Calculations on rhombohedral PbFe2SnO6 in R3 with GGA-PBE yield an elastic stiffness constant C13 of 65.61 GPa, an elastic stiffness constant C33 of 160.9 GPa, an elastic stiffness constant C44 of 34.19 GPa, a largest local magnetic moment (spin contribution) of 3.748 Bohr magnetons, a Poisson's ratio νH in the Hill approximation of 0.332 and a longitudinal sound speed in the polycrystalline material of 4.947 km/s.
With GGA-PBEsol, we obtain for AsTe in Fm-3m (-0.5% biaxial strain in the (111) plane) an E_strain of 0.093 meV atom⁻¹ and a direction-averaged in-plane stress σip (positive for tension) of -0.210 GPa.
Calculations on monoclinic Ge4SSe3 in Pm (at a pressure of 2 GPa) with HSE06 yield a calculated minimum direct energy gap of 1.454 eV.
With GGA-PBEsol, we obtain for trigonal SrBa2F6 in P-3m1 (shear strain of +1.12% between the [0001] and [11-20] directions) an electron band mass of 0.49 mₑ.
With revPBE, we obtain for monoclinic PtWO4 in P2/c (using the NiWO4 cell parameters) an average DOS within approximately ±0.4 eV of the Fermi level of 0.401 states/eV per atom.
With GGA-PBEsol, we obtain for a two-dimensional crystal of TaWS4 (in-plane strain: +3%, biaxial) an electron work function of 5.97 eV.
With GGA-PBE, we obtain for orthorhombic Al2B3N4P in Imm2 (remark: doubtful) a static k value of 10.9.
Calculations on monoclinic Ge2SiN4 in Pm with LDA yield a calculated minimum direct energy gap of 3.179 eV.